Calculated properties

(001) tetragonal In6Ni4La surface (I-42m), film thickness 14.2 Å by hybrid DFT (HSE06) (remark: doubtful: it includes the strain energy of another functional's geometry) -> specific surface energy 1.37 J/m2
tetragonal CoFe2 (I4/mmm), neutral vacancy on the Co sublattice, calculated in a cell of 27 atoms by r2SCAN+rVV10 -> N(E) within ~0.4 eV of E_F 0.393 states/eV per atom, spin polarization around the Fermi energy -33.94 %, cell spin magnetic moment 65.54 μ_B, highest spin magnetic moment among all atomic sites 3.039 μ_B
(10-10) hexagonal CoTi5 surface (P63/mmc), film thickness 14.1 Å by BEEF-vdW -> calculated bandgap 0.00 eV
cubic Ag4TeO4S (P213) by MACE-MPA-0 (machine-learned potential) -> enthalpy of formation -0.78 eV atom⁻¹